DFT results

DD-PBE0 on HSE06 geometries predicts that In-site Cu in c-indium sesquioxide (charge 0, spin 1, on the In site with 6 O at a mean 2.18 Å, about S6 symmetry, nucleus: In with 6 O at 2.13 to 2.24 Å, 3.81 Å from the atom with the most spin, mean of 6 alike) (remark: the sign means little, as η is near 1) has an indium-115 quadrupole coupling constant eQV_zz/h of 115 MHz.